MACE-MPA-0 (machine-learned potential) gives a neutral Sb-site vacancy (V_Sb) in trigonal LiAcSbH (P3m1) (32-atom cell, from the pure elements) an energy of formation of 3.5 eV.
DFT-LDA gives a neutral Pd vacancy in PdAl5 (I4/mcm) (48-atom cell, Al-rich) (remark: doubtful: it includes the strain energy of another functional's geometry) an energy of formation of 1.4 eV.
PET-OMat-S (machine-learned potential) predicts that a neutral Sc-site vacancy (V_Sc) (site 1 of 3) in orthorhombic ordered ScTe0.25Se0.75 (Pmmm) (32-atom cell, from the pure elements) has an energy of formation of -0.1 eV.
HSE06 hybrid DFT gives a neutral Ni vacancy (site 5 of 5) in MnPt3Ni8 (P2/m) (24-atom cell, from the pure elements) (remark: doubtful: it includes the strain energy of another functional's geometry) an energy of formation of 1.6 eV.
r²SCAN-L predicts that a neutral Ca vacancy in Ca3NTe (Pm-3m) (40-atom cell, from the pure elements) (remark: doubtful: it includes the strain energy of another functional's geometry) has an energy of formation of -0.4 eV.
HSE06 hybrid DFT predicts that a neutral Al vacancy (14-fold site) in ZrFe4Al8 (I4/mmm) (26-atom cell, from the pure elements) (remark: doubtful: it includes the strain energy of another functional's geometry) has an energy of formation of 2.1 eV.
HSE06 hybrid DFT predicts that neutral Y on the Cu site (Y_Cu) in orthorhombic YNiCu (Pmma) (24-atom cell, from the pure elements) (remark: doubtful: it includes the strain energy of another functional's geometry) has an energy of formation of 1.8 eV.
r2SCAN meta-GGA predicts that a neutral Pd-site vacancy (V_Pd) (6-fold site) in monoclinic Pd7InSb2As2 (C2/m) (48-atom cell, from the pure elements) has an energy of formation of 1.5 eV.
PET-MAD-S 1.6 (machine-learned potential) predicts that a neutral Pt-site vacancy (V_Pt) (site 1 of 4) in tetragonal WPt9Cu2 (P4/mmm) (48-atom cell, from the pure elements) has an energy of formation of 1.4 eV.
optPBE-vdW gives neutral La on the Ga site (La_Ga) (12-fold site) in monoclinic Mg2La3Ga9 (C2/m) (28-atom cell, from the pure elements) (remark: doubtful: it includes the strain energy of another functional's geometry) an energy of formation of 1.3 eV.
MACE-MPA-0 (machine-learned potential) gives a neutral Ga vacancy in Ti2GaC (R-3m) (64-atom cell, from the pure elements) an energy of formation of 2.2 eV.
MACE-MPA-0 (machine-learned potential) predicts that a neutral Te-site vacancy (V_Te) (site 4 of 7) in monoclinic HfZr3SeTe7 (Pm) (24-atom cell, from the pure elements) (remark: doubtful: it includes the strain energy of another functional's geometry) has an energy of formation of 2.2 eV.
r2SCAN meta-GGA predicts that a neutral vanadium-site vacancy (v_V) (site 3 of 3) in trigonal TiV3C2Ge2 (P3m1) (32-atom cell, from the pure elements) has an energy of formation of 3.3 eV.
r2SCAN meta-GGA predicts that the neutral Rh self-interstitial (Rh_i) in trigonal Ba6RhSb2 (P31m) (27-atom cell, from the pure elements) (remark: doubtful: it includes the strain energy of another functional's geometry) has an energy of formation of -0.8 eV.
r2SCAN meta-GGA predicts that a neutral Mo-site vacancy (V_Mo) (site 4 of 4) in tetragonal Ta3Mo5 (I4mm) (32-atom cell, Mo-rich) has an energy of formation of 4.2 eV.
SevenNet-0 (machine-learned potential) predicts that a neutral Cl vacancy in Tl2TiFCl4 (P4/mmm) (32-atom cell, from the pure elements) has an energy of formation of 2.6 eV.
HSE06 hybrid DFT gives a neutral C-site vacancy (V_C) (site 1 of 3) in tetragonal Zr8C4O (P-4m2) (26-atom cell, from the pure elements) (remark: doubtful: it includes the strain energy of another functional's geometry) an energy of formation of 2.4 eV.
r²SCAN+rVV10 predicts that neutral Ni on the Sb site (Ni_Sb) in trigonal Ba3NiSb2O9 (P-3m1) (30-atom cell, from the pure elements) (remark: doubtful: it includes the strain energy of another functional's geometry) has an energy of formation of 4.9 eV.
r2SCAN meta-GGA gives a neutral Se-site vacancy (V_Se) (next to 6 Sc) in monoclinic ScSbSeTe2 (C2/m) (30-atom cell, from the pure elements) (remark: doubtful: it includes the strain energy of another functional's geometry) an energy of formation of 4.4 eV.
rev-vdW-DF2 predicts that a neutral Sn-site vacancy (V_Sn) in trigonal WSnS4 (P-3m1) (48-atom cell, from the pure elements) (remark: doubtful: it includes the strain energy of another functional's geometry) has an energy of formation of 2.9 eV.
rVV10 gives a neutral H interstitial in Mo3ReS4Se4 (Pmm2) (24-atom cell, from the pure elements) an energy of formation of 1.3 eV.
r2SCAN meta-GGA gives neutral Ga on the Pt site (Ga_Pt) (site 3 of 4) in tetragonal Hf2Pt9Ga (P4/mmm) (24-atom cell, from the pure elements) an energy of formation of 1.3 eV.
r2SCAN meta-GGA gives a neutral Ti vacancy (site 1 of 3) in Ti5ZnAl4 (P4/mmm) (40-atom cell, from the pure elements) an energy of formation of 1.9 eV.
DFT (PBEsol) gives the neutral Al self-interstitial (Al_i) in orthorhombic CaAl2Se4 (Cccm) (28-atom cell, from the pure elements) an energy of formation of 2.4 eV.